Calculated properties

When VRhGe (F-43m) is calculated with LDA, the V/N is 15 Å^3/atom.

When AlCdNaSSe3Zn (P1) is calculated with r²SCAN, the V/N is 25 Å^3/atom.